{"compound": "Zn at the coincidence interface of Cu(111) with N-terminated WC-type TaN(0001)", "system": "most stable site, one solute atom per 0.66 nm², matched at 4:3 surface cells, rotated by 30°, TaN strained by -0.6% and -0.6%", "method": "r2SCAN meta-GGA", "remark": "an idealized interface, with no sites tried inside the TaN", "minimum Zn-N distance from the solute [Å]": 2.15, "minimum Zn-Cu distance from the solute [Å]": 2.50, "Bader charge of the Zn solute [e]": 0.63, "Hirshfeld magnetic moment of the Zn solute [Bohr magnetons]": 0.00, "Voronoi volume of the Zn solute [Å^3]": 11.0}